First-principles data

[PBEsol] GaCuMg4 (space group #97) (remark: without LO-TO splitting): highest-frequency Γ mode without LO–TO splitting = 270 cm^-1
[MACE-MPA-0 (machine-learned potential)] Au3Pd (space group #139): atomic volume = 17.3 A^3/atom